[TiO(C2H3NO2)(OH)2]2- (solvent: water), square pyramidal, singlet, ligand bound by 1 O on N and 1 carbonyl O; ligand, in any protonation state: acetohydroxamate
functional: ωB97M-V/SMD//B3LYP-D4 with 12 explicit outer waters
net IAO charge on the outer-sphere waters: -0.65 e

aqueous [TeOF4]²⁻, square pyramidal, singlet
functional: ωB97M-V/SMD//B3LYP-D4 with 12 explicit outer waters
net IAO charge on the outer-sphere waters: -0.55 e

[Fe(C2H8N2)2(H2O)2]²⁺ dissolved in water, octahedral, quintet, ligand bound by 4 amine N; ligand, in any protonation state: ethylenediamine
functional: ωB97M-V/SMD//B3LYP-D4 with 12 explicit outer waters
net IAO charge on the outer-sphere waters: 0.22 e

[Ti(C3H2O4)2(OH)2]2- (solvent: water), octahedral, singlet, ligand bound by 4 carboxyl O; ligand, in any protonation state: malonate
functional: ωB97M-V/SMD//B3LYP-D4 with 12 explicit outer waters
net IAO charge on the outer-sphere waters: -0.39 e

[Pd(NO3)2(H2O)2] species in an aqueous medium, square planar, singlet, ligand bound by 2 O; ligand, in any protonation state: nitrate
functional: ωB97M-V/SMD//B3LYP-D4 with 12 explicit outer waters
net IAO charge on the outer-sphere waters: 0.25 e

[Fe(C3H3O4)(H2O)5]⁺ in aqueous solution, octahedral, quintet, ligand bound by 1 carboxyl O, protonated at carboxyl O; ligand, in any protonation state: malonate
functional: ωB97M-V/SMD//B3LYP-D4 with 12 explicit outer waters
net IAO charge on the outer-sphere waters: 0.34 e

aqueous [ReO3(H2PO4)(H2O)2], octahedral, singlet, ligand bound by 1 phosphoryl O, protonated at phosphoryl O ×2; ligand, in any protonation state: phosphate
functional: ωB97M-V/SMD//B3LYP-D4 with 12 explicit outer waters
net IAO charge on the outer-sphere waters: 0.32 e